Computed values

Formula	Symmetry	System	Method	Remark	Result
CsLiTaNbO6	R3m	-	MACE-MPA-0 (machine-learned potential)	-	formation energy per atom -2.6 eV atom⁻¹
germanium telluride	No. 194	-	DFT-PBE	doubtful	DOS near EF (about ±0.2 eV) 0.120 states/eV per atom
Ag5AsBr2	R-3m	-	DFT-PBEsol	-	DOS near EF (about ±0.2 eV) 0.211 states/eV per atom
Nb2Si4C3Ge3	No. 156	-	PBE+SOC	-	DOS near EF (about ±0.4 eV) 0.304 states/eV per atom
lithium tin oxide (Li4SnO4)	No. 87	-	DFT-PBEsol	doubtful	directionally averaged hole effective mass (harmonic mean) 4.870 m0
GaAlNP	No. 6	-	DFT-PBE	-	DOS near EF (about ±0.2 eV) 0.073 states/eV per atom
ordered ZnS0.5Se0.5	No. 38	-	revPBE	doubtful: it includes the strain energy of another functional's geometry	formation energy per atom -0.4 eV atom⁻¹
Ge2SiC	No. 187	at p = 1 GPa	r²SCAN+D3(BJ)	-	a-axis length 3.649 Å; unit-cell parameter c 7.139 Å; volumetric mass density 3.738 g/cc; mean nearest-neighbor separation 2.107 Å; shortest bond length from Ge to its first coordination sphere 2.107 Å; largest Ge–ligand distance in the first coordination shell 2.107 Å